Simulation summary

alpha-quartz SiO<sub>2</sub> [P3<sub>2</sub>21], complex formed by N incorporated on the O sublattice and interstitial F (N<sub>O</sub>–F<sub>i</sub>), C1-symmetric defect with net charge 0 by RPBE at r²SCAN's lattice → bond length N-F (at the defect) 1.448 Å